Calculated properties

[HSEsol] tetragonal FeIr4Al3 in P4/mmm, #123, neutral Ir monovacancy, 32-atom simulation cell: density of states within about 0.4 eV of the Fermi level = 0.126 states/eV per atom, spin polarisation near the Fermi level = 55.41 %, net spin moment of the cell = 17.26 μB, largest spin moment on one atom = 3.671 μB